Simulation summary

compound & symmetry & method & remark & mixing energy relative to BaScAgS$_2$Se and BaScAgS$_2$Te in the Cmcm structure [meV per atom] \\
\hline
Ba2Sc2Ag2S4TeSe & Amm2 & HSE & doubtful: it includes the strain energy of another functional's geometry & 7.484 \\